formula; space group; method; resistivity ρ at 300 K [μΩ cm]
HfTi2C3; Immm, no. 71; r2SCAN; 15.3
Zr4PtSi4; C2/m; r2SCAN; 41.3